Calculated properties

| formula | space group | measured | functional | result |
|---|---|---|---|---|
| NbI4Br | No. 79 | - | r2SCAN+rVV10 | mean atomic volume 39.5 Å³ per atom |
| NaLiBe2N2 | Aea2 | - | r2SCAN+rVV10 | shear modulus 36 GPa; Young's modulus 93 GPa |
| CoVAs | No. 62 | - | r2SCAN | calculated direct band gap 0.37 eV |
| EuAgAs | P63/mmc | density = 7.76 g/cm³ (Ni2In type, single crystal, X-ray density, X-ray diffraction) | r2SCAN | crystallographic density D_x 7.83 g/cm³; energy relative to competing phases -11 meV per atom; energy of cohesion 3.55 eV atom⁻¹; electronic DOS g(E_F) 0.10 per eV per atom |